First-principles data

compound & space group & theory & remark & top zone-centre optical mode [1/cm] \\
\hline
LaScCN2O2 & P3m1 & GGA-PBEsol & without LO-TO splitting & 2111 \\
cubic Pb5Sn3 & P-43m, No. 215 & HSE & without LO-TO splitting & 146 \\